Calculated properties

Task: estimate the r2SCAN+rVV10 result for Im-3m Ta (100) on a Pnnm RuSb2 (101) substrate (remark: this method failed a lab check: work of separation).
Answer: work of separation 3.60 J/m²

Task: estimate the r2SCAN+rVV10 result for the LaAlO3 (11−20)–Pt (001) interface (remark: this method failed a lab check: a work of adhesion's change between two substrates).
Answer: work of separation 1.44 J/m², work of adhesion (at most twice the metal's surface energy) 1.44 J/m² and contact angle 115 degrees

Q: What does r2SCAN+rVV10 give for Immm Nb3B4 (001) on a Fm-3m TiC (100) substrate?
A: The work of separation is 3.51 J/m², the shortest distance across is 1.68 Å and the contact potential is -0.54 eV.

Task: estimate the r2SCAN+rVV10 result for P213 RhSi (100) on a Pnma Sr3SiO (010) substrate (remark: this method failed a lab check: work of separation).
Answer: work of separation 1.51 J/m²

Q: What does r2SCAN+rVV10 give for Fm-3m Pd(111) on P-3m1 CaZn2P2(0001) (remark: this method failed a lab check: work of separation)?
A: The work of separation is 2.19 J/m².

Task: estimate the r2SCAN+rVV10 result for P63/mmc PtSn (10-10) on a R-3m MgAl2Se4 (0001) substrate (remark: this method failed a lab check: work of separation).
Answer: work of separation 0.26 J/m²

Task: estimate the r2SCAN+rVV10 result for Pca21 Bi2MoO6 (120) on a Cmcm InPO4 (010) substrate.
Answer: work of separation 0.85 J/m², shortest distance across 2.03 Å and interface dipole -0.62 eV

Task: estimate the r2SCAN+rVV10 result for the TiO2-terminated SrTiO3 (001)–Nb (110) interface (remark: this method failed a lab check: a work of adhesion's change between two substrates).
Answer: work of separation 2.57 J/m², work of adhesion (at most twice the metal's surface energy) 2.57 J/m² and contact angle 88 degrees

Q: What does r2SCAN+rVV10 give for P4/mmm CoPt (001) on a F-43m CdSe (100) substrate (remark: this method failed a lab check: work of separation)?
A: The work of separation is 2.13 J/m².

Task: estimate the r2SCAN+rVV10 result for P3121 Se (10-10) on a P-4m2 AlGaAs2 (100) [zincblende (110)] substrate.
Answer: work of separation 0.72 J/m², shortest distance across 2.35 Å and interface dipole 0.10 eV

Q: What does r2SCAN+rVV10 give for Pm-3m ZrRh3 (110) on a Fddd Sc2Se3 (001) substrate (remark: this method failed a lab check: work of separation)?
A: The work of separation is 2.43 J/m².

Q: What does r2SCAN+rVV10 give for R-3m RbHoSe2 (0001) on a P-3m1 SrZn2As2 (0001) substrate?
A: The work of separation is 0.27 J/m², the shortest distance across is 3.67 Å and the interface dipole is -1.77 eV.

Q: What does r2SCAN+rVV10 give for R-3m RbYS2 (10-14) on a P21/c La2SiO5 (010) substrate?
A: The work of separation is 0.75 J/m², the shortest distance across is 2.17 Å and the interface dipole is 0.17 eV.

Q: What does r2SCAN+rVV10 give for P63/mmc PtSb (10-10) on a Pnma SrIn2O4 (100) substrate (remark: this method failed a lab check: work of separation)?
A: The work of separation is 1.13 J/m².

Task: estimate the r2SCAN+rVV10 result for P42/mnm SnO2 (100) on a P-4m2 AlInP2 (112) [zincblende (110)] substrate.
Answer: work of separation 1.43 J/m², shortest distance across 1.68 Å and interface dipole 0.44 eV

Task: estimate the r2SCAN+rVV10 result for P4/mmm TiAl (001) on a P-1 Nb2Se9 (001) substrate (remark: this method failed a lab check: work of separation).
Answer: work of separation 4.11 J/m²

Task: estimate the r2SCAN+rVV10 result for C2/m In2Ge2O7(010) on Fddd SrN6(113).
Answer: work of separation 1.19 J/m², shortest distance across 2.27 Å and interface dipole 1.21 eV

Q: What does r2SCAN+rVV10 give for Pmn21 Cu2HgSiSe4 (010) on a P3121 Se (10-10) substrate?
A: The work of separation is 0.24 J/m², the shortest distance across is 2.43 Å and the interface dipole is 0.11 eV.

Task: estimate the r2SCAN+rVV10 result for the B2O3 (01−11)–Mo (110) interface (remark: this method failed a lab check: a work of adhesion's change between two substrates).
Answer: work of separation 0.76 J/m², work of adhesion (at most twice the metal's surface energy) 0.76 J/m² and contact angle 141 degrees

Task: estimate the r2SCAN+rVV10 result for the NaTaO3 (120)–Cu (111) interface (remark: this method failed a lab check: a work of adhesion's change between two substrates).
Answer: work of separation 0.54 J/m², work of adhesion (at most twice the metal's surface energy) 0.54 J/m² and contact angle 135 degrees

Task: estimate the r2SCAN+rVV10 result for C2/m NbAs2 (20-1) on a P4/nmm Ta2Se (001) substrate.
Answer: work of separation 0.75 J/m², shortest distance across 3.09 Å and contact potential 1.45 eV

Task: estimate the r2SCAN+rVV10 result for Fd-3m Si(100) on Cmcm Gd3NbO7(010).
Answer: work of separation 1.31 J/m², shortest distance across 1.67 Å and interface dipole 1.28 eV

Task: estimate the r2SCAN+rVV10 result for Ibam V6Si5 (010) on a P-31m CdAs2O6 (10-10) substrate (remark: this method failed a lab check: work of separation).
Answer: work of separation 3.96 J/m²

Task: estimate the r2SCAN+rVV10 result for Fdd2 TiP2S6(100) on F-43m AlP(100).
Answer: work of separation 0.64 J/m², shortest distance across 2.16 Å and interface dipole 0.16 eV

Q: What does r2SCAN+rVV10 give for Cmcm YBO3(100) on Fm-3m RaF2(110)?
A: The work of separation is 1.26 J/m², the shortest distance across is 2.17 Å and the interface dipole is 0.88 eV.

Q: What does r2SCAN+rVV10 give for Pnma SrRuO3 (010) on a Pm-3m PrHg (100) substrate?
A: The work of separation is 5.49 J/m², the shortest distance across is 2.28 Å and the contact potential is 1.56 eV.

Q: What does r2SCAN+rVV10 give for P-3m1 Ta2C (0001) on a Pnma GdAlO3 (110) substrate (remark: this method failed a lab check: work of separation)?
A: The work of separation is 1.96 J/m².

Q: What does r2SCAN+rVV10 give for Fm-3m LaSb (100) on a Fm-3m ZrN (100) substrate?
A: The work of separation is 1.37 J/m², the shortest distance across is 2.84 Å and the contact potential is 1.69 eV.

Q: What does r2SCAN+rVV10 give for Fdd2 Sr3As4 (110) on a F-43m ZnTe (100) substrate?
A: The work of separation is 0.79 J/m², the shortest distance across is 2.35 Å and the interface dipole is -1.51 eV.

Task: estimate the r2SCAN+rVV10 result for Fm-3m Co2FeAl (100) on a Pmc21 InGaN2 (100) [wurtzite (11-20)] substrate (remark: this method failed a lab check: work of separation).
Answer: work of separation 2.49 J/m²

Task: estimate the r2SCAN+rVV10 result for P6/mmm LaCu2 (10-10) on a P63mc ZnS (10-10) [4H polytype] substrate (remark: this method failed a lab check: work of separation).
Answer: work of separation 1.70 J/m²

Q: What does r2SCAN+rVV10 give for P6/mmm YB2(11-20) on P21/c La2Si2O7(011) (remark: this method failed a lab check: work of separation)?
A: The work of separation is 1.68 J/m².